SrPt3Si in C2/m by DFT (r2SCAN) => real part of the dielectric function at 633 nm -3.5, imaginary part of the dielectric function at 633 nm 18
C19H14Cl2N2O in P-1 by r²SCAN+rVV10 => C 2p electron count per atom (filled states) 2.7, band center ε_2p − E_VBM of occupied C states -5.39 eV, H 1s electron count per atom (filled states) 0.6, band center ε_1s − E_VBM of occupied H states -6.57 eV, O 2p electron count per atom (filled states) 4.6, band center ε_2p − E_VBM of occupied O states -5.46 eV
YNiRuP2 in I-4m2 by DFT (r2SCAN) => enthalpy of formation -1.02 eV atom⁻¹
CsRbRe2O8 in R-3m by DFT (r2SCAN) => calculated Eg^dir 5.00 eV, calculated band gap in the presence of spin-orbit coupling 4.87 eV
MgNi9Sb2 in P4/mmm by DFT (r2SCAN) => nearest-neighbour bond length d(Mg–Ni) 2.56 Å, NN Ni–Ni separation 2.56 Å, nearest-neighbour bond length d(Ni–Sb) 2.57 Å
C8H15B9O2Ru in P2_1 by r²SCAN+rVV10 => energy above the ground-state hull 295 meV per atom, energy of cohesion 4.89 eV atom⁻¹, volumetric mass density 1.76 g cm⁻³
ReBe2 in P63/mmc by DFT (r2SCAN) => dip position in the reflection spectrum 440 nm, reflectance at the dip 50 %
Tl3Cu2HgF9 in C2 by r²SCAN+U => maximum sphere-projected spin moment 0.79 μ_B, E(best non-AM order) − E(best AM order) -5.6 meV per magnetic atom
NiPt3 in C2/m by DFT (r2SCAN) (remark: metallic, and in good metals electrons carry most of the heat) => Pugh's ductility index (B/G) 2.86, longitudinal sound velocity 4.39 km/s, transverse sound velocity 2.14 km/s, Debye velocity 2.41 km/s, characteristic Debye temperature Θ 294 K, minimum lattice thermal conductivity κ_min 0.82 W/(m·K)
CoW(PO4)2 in P2_1/m by r²SCAN+U => O 2p electron count per atom (filled states) 5.0, band center ε_2p − E_VBM of occupied O states -4.72 eV
Au2Zn3Ga in Pmc21 by DFT (r2SCAN) => Ga 4p electron count per atom (filled states) 2.5, gallium 4p band centre (filled states only, Fermi level at zero) -4.12 eV
BaCu2O3 in Cmmm by DFT (r2SCAN) => pressure coefficient of the band gap dE_g/dP 3.5 meV/GPa, calculated hydrostatic deformation potential of the gap (dE_g/dlnV) -0.30 eV, calculated volume deformation potential of the minimum direct band gap -0.41 eV, volume scaling exponent of the magnetic moment 0.07, bulk modulus 85.2 GPa